PBEsol gives Hf₀.₅Zr₀.₅O₂ with the monoclinic P21/c structure and 6.25% cationic substitution by Ti (in-plane cell vectors of the polar phase's (111) plane scaled by -1% biaxial strain, own orientation of lowest energy, one special quasi-random Hf₁₅Zr₁₅Ti₂O₆₄ cell) (remark: not checked against measurements; the monoclinic phase is strongly distorted) a total energy relative to the ferroelectric orthorhombic (Pca2_1) film of 7.0 meV per formula unit.
LDA gives orthorhombic antipolar Hf₀.₅Zr₀.₅O₂ (space group No. 61, Pbca) containing magnesium on 3.12% of its cation sites and charge-balancing oxygen vacancies on 1.56% of its O sites (in-plane cell vectors of the polar phase's (111) plane scaled by +2% biaxial strain, own orientation of lowest energy, one special quasi-random Zr₁₆Hf₁₅MgO₆₃ cell) (remark: not checked against measurements) a total energy relative to the ferroelectric orthorhombic (Pca2_1) film of -2.1 meV per formula unit.
LDA gives polar orthorhombic HfO₂ (space group 29) with cation-site Ba at 3.12% and compensating O vacancies on 1.56% of the O sublattice (in-plane cell vectors of the polar phase's (001) plane scaled by -2% biaxial strain, own orientation of lowest energy, one special quasi-random Hf₃₁BaO₆₃ cell) (remark: not checked against measurements) a total energy relative to the ferroelectric orthorhombic (Pca2_1) film of -23.5 meV per formula unit.
LDA gives monoclinic (P21/c) HfO2 with uncompensated vacancies on 1.56% of the O sites (clamped to the polar phase's (111) plane at +2% biaxial strain, in its own lowest orientation, Hf32O63 cell) (remark: not checked against measurements) a total energy relative to the ferroelectric orthorhombic (Pca2_1) film of -15.2 meV per formula unit.
r2SCAN+rVV10 gives Ti-doped orthorhombic Pbcn HfO₂ with 6.25% of cation sites doped (in-plane cell vectors of the polar phase's (111) plane scaled by +3% biaxial strain, own orientation of lowest energy, one special quasi-random Hf₃₀Ti₂O₆₄ cell) (remark: not checked against measurements) a total energy relative to the ferroelectric orthorhombic (Pca2_1) film of 12.2 meV per formula unit.
PBEsol gives antipolar orthorhombic (Pbca) HfO₂ doped with 6.25 cat.% Si (in-plane cell vectors of the polar phase's (001) plane scaled by 0% biaxial strain, own orientation of lowest energy, one special quasi-random Hf₃₀Si₂O₆₄ cell) (remark: not checked against measurements) a total energy relative to the ferroelectric orthorhombic (Pca2_1) film of 27.6 meV per formula unit.
HSE06 on r2SCAN+rVV10 geometries predicts that polar orthorhombic (Pca21) Hf0.5Zr0.5O2 with Y on 6.25% of the cation sites and compensating vacancies on 1.56% of the O sites (clamped to the polar phase's (001) plane at -3% biaxial strain, in its own lowest orientation, one quasi-random Hf15Zr15Y2O63 cell) (remark: not checked against measurements) has a total energy relative to the ferroelectric orthorhombic (Pca2_1) film of -63.6 meV per formula unit.
LDA gives orthorhombic antipolar Hf₀.₅Zr₀.₅O₂ (space group No. 61, Pbca) containing scandium on 6.25% of its cation sites and charge-balancing oxygen vacancies on 1.56% of its O sites (in-plane cell vectors of the polar phase's (001) plane scaled by -3% biaxial strain, own orientation of lowest energy, one special quasi-random Hf₁₅Zr₁₅Sc₂O₆₃ cell) (remark: not checked against measurements) a total energy relative to the ferroelectric orthorhombic (Pca2_1) film of -87.2 meV per formula unit.
HSE06 on r2SCAN+rVV10 geometries gives the orthorhombic antipolar polymorph of ZrO₂ with Pbca symmetry (film constrained in plane to the (111) net of the polar phase, biaxially strained by -1%, in its own energetically favored orientation) (remark: not checked against measurements) a total energy relative to the ferroelectric orthorhombic (Pca2_1) film of -10.8 meV per formula unit.
LDA predicts that the orthorhombic antipolar polymorph of HfO₂ with Pbca symmetry (film constrained in plane to the (101) net of the polar phase, biaxially strained by -1%, in its own energetically favored orientation) (remark: not checked against measurements) has a total energy relative to the ferroelectric orthorhombic (Pca2_1) film of -22.5 meV per formula unit.
PBEsol predicts that Al-doped tetragonal (P42/nmc) HfO₂ with Al on 6.25% of cation sites and compensating vacancies on 1.56% of O sites (in-plane cell vectors of the polar phase's (001) plane scaled by 0% biaxial strain, own orientation of lowest energy, one special quasi-random Hf₃₀Al₂O₆₃ cell) (remark: the same calculation in r2SCAN+rVV10 missed its lab check; the tetragonal cell is distorted, and is tetragonal only on average) has a total energy relative to the ferroelectric orthorhombic (Pca2_1) film of 25.7 meV per formula unit.
HSE06 on r2SCAN+rVV10 geometries predicts that polar orthorhombic ZrO₂ (space group 29) with cation-site Al at 6.25% and compensating O vacancies on 1.56% of the O sublattice (in-plane cell vectors of the polar phase's (001) plane scaled by 0% biaxial strain, own orientation of lowest energy, one special quasi-random Zr₃₀Al₂O₆₃ cell) (remark: not checked against measurements) has a total energy relative to the ferroelectric orthorhombic (Pca2_1) film of 0.0 meV per formula unit.